Computed values

formula, case, theory, remark, Vineyard attempt frequency along [-110] [THz], "TS imaginary frequency, magnitude, [-110] direction [THz]"
tungsten vacancy at the silicon/tungsten-terminated (110) face of WSi2 in the C11b structure, unreconstructed surface, r²SCAN, not checked against measurements; this ideal face wouldn't be stable in equilibrium, 3.0, 2.5